Computed values

PET-OMat-S (machine-learned potential) run on Ti-Ni-Al compound Ti4NiAl5 (P4/mmm) finished: ΔEf = -0.47 eV/atom
HSE run on Pt-Co-Ni compound PtCo3Ni (R3m), -1.5% uniaxial strain along [010] (remark: doubtful: the cell isn't fully relaxed) finished: magnetic moment = 1.46 Bohr magnetons per atom
r²SCAN+D3(BJ) run on chlorine (C2/m) finished: relative energy E_rel (reference: I-43m structure) = -100.5 meV atom⁻¹
PBEsol+SOC run on La-Au-Ag compound LaAuAg (I4mm) finished: N(E) within ~0.2 eV of EF = 0.517 states/eV per atom
GGA-PBEsol run on AgBrSrTe (P4/nmm) finished: ΔEf = -1.25 eV/atom
MS2 run on ZnHgV2O7 (zinc mercury vanadium oxide) (C2), C2 order with 33% unlike pairs (remark: doubtful: it includes the strain energy of another functional's geometry) finished: energy measured from that of the C2 ordering with an unlike-pair fraction of 100% = 27.67 meV atom⁻¹
MACE-MPA-0+D3(BJ) (machine-learned potential) run on Ge6H22N2O6P2 (P21/c) finished: frequency of the lowest Γ-point optical mode (negative values denote imaginary frequencies) = 27.82 1/cm
GGA-PBEsol run on Al4GaNP4 (Imm2), +2% uniaxial strain along [001] finished: me* = 0.18 m_e
HSE run on Cd5Hg2STe6 (Cm), +2.4% biaxial strain in the (001) plane finished: maximum first-shell bond length around tellurium = 2.913 Å, out-of-plane strain normal to (001) = -2.743 %
GW (G₀W₀@HSE06) run on AlAs3Ga4N2 (Imm2) finished: theoretical bandgap energy = 1.42 eV
AM05 run on C4MoSi2Zr (P3m1), P3m1 order with 20% unlike pairs (remark: doubtful: it includes the strain energy of another functional's geometry) finished: energy measured from that of the P3m1 ordering with an unlike-pair fraction of 40% = -93.46 meV atom⁻¹
MACE-MPA-0 (machine-learned potential) run on Mg3CdZnSeTe4 (Cm) finished: ΔEf = -0.77 eV/atom
PET-OMat-S (machine-learned potential) run on Nb-W-Ru-Ni compound NbWRuNi5 (Pmm2) finished: volume per atom = 12.6 Å3/atom
GGA-PBEsol run on Pd6HfGe4 (P-6m2) finished: elastic stiffness coefficient c33 = 185.4 GPa, elastic stiffness coefficient c44 = 72.84 GPa, Poisson's ratio (Voigt–Reuss–Hill average) = 0.391, longitudinal wave velocity of the polycrystalline aggregate = 4.586 km/s, polycrystalline shear wave velocity = 1.942 km/s, Debye characteristic temperature from elastic data = 261.7 K
GGA-PBEsol run on Zr4TaC5 (zirconium tantalum carbide) (I4/m) finished: volume per atom = 12.3 Å3/atom
GW (G₀W₀@HSE06) run on chalcopyrite zinc silicon arsenide finished: theoretical direct gap Eg,dir = 1.881 eV [expt.: smallest direct gap = 2.13 eV (300 K, A transition, electroreflectance)]
HSE06+BSE run on Mg2Sc2O5 (magnesium scandium oxide) (P63/mmc), -4.5% uniaxial strain along [1-100] finished: refractive index at 589 nm including excitonic effects = 1.976
GW (G₀W₀@HSE06) run on Ag3F7Ge (R3m) finished: theoretical direct gap Eg,dir = 4.079 eV
TASK run on selenium dioxide (Pmc21), +1.5% biaxial strain in the (100) plane, other dimensions held finished: theoretical bandgap energy = 4.67 eV
optB86b-vdW run on MgSc4Ir2 (R-3m) (remark: doubtful: it includes the strain energy of another functional's geometry) finished: ΔEf = -0.66 eV/atom
PET-OMat-S (machine-learned potential) run on Y5Ti3N8 (R-3m), -1.6% uniaxial strain along [1-100] finished: volume per atom = 12.4 Å3/atom
vdW-DF-cx run on Sc-Hf-Pd compound Sc2HfPd (P4/mmm) finished: ΔEf = -0.43 eV/atom
GAM run on KIrTe2 (potassium iridium telluride) (P-3m1) finished: frequency of the lowest Γ-point optical mode (negative values denote imaginary frequencies) = 79.22 1/cm
MACE-MPA-0 (machine-learned potential) run on Mo-Ni compound Mo5Ni (C2/m) (remark: without LO-TO splitting) finished: highest Γ-point phonon frequency = 181 1/cm
PBEsol+DMFT run on AsP3Pd2Sr (Imm2), -1.6% biaxial strain in the (010) plane finished: max. long-lived d moment (PM state) = 0.017 Bohr magnetons, largest instantaneous d-electron local moment = 0.713 Bohr magnetons, mass enhancement factor = 1.018
evGW0@r²SCAN run on BeZnHg3Te5 (Pm), -3% biaxial strain in the (001) plane finished: theoretical bandgap energy = 0.72 eV
r²SCAN run on Sc-Ir-Co compound Sc4IrCo3 (P4/mmm) finished: theoretical bandgap energy = 0.00 eV
GGA-PBEsol run on ordered PbGe0.75Sn0.25 (Cmm2), +3% biaxial strain in the (100) plane, other dimensions held finished: N(E) within ~0.2 eV of EF = 0.314 states/eV per atom, mean in-plane stress σ∥ (positive = tensile) = 2.291 GPa
r²SCAN run on Cu-Sn-Bi compound Cu2SnBi (P-6m2) finished: volume per atom = 20.1 Å3/atom
vdW-DF2 run on Cd3Pb3S2Te4 (P4mm) (remark: doubtful: it includes the strain energy of another functional's geometry) finished: ΔEf = -0.35 eV/atom
GGA-PBEsol run on PuGe2 (plutonium germanide) (C2/c) finished: magnetic moment = 0.00 Bohr magnetons per atom
CHGNet 0.3.0 (machine-learned potential) run on AgZnNbO4 (silver zinc niobium oxide) (I-4) finished: frequency of the lowest Γ-point optical mode (negative values denote imaginary frequencies) = 42.10 1/cm